Calculated properties

crystal & symmetry & case & theory & result \\
\hline
CaPtN & P4₂/mmc, tetragonal & - & SevenNet-l3i5 (machine-learned potential) & compression modulus 94 GPa \\
BaCa4Cd & P4/mmm & -1.5% biaxial strain in the (001) plane & PBEsol & D(E) averaged from about 0.2 eV below to about 0.2 eV above EF 1.233 states/eV per atom; average in-plane stress (tensile positive) -0.409 GPa \\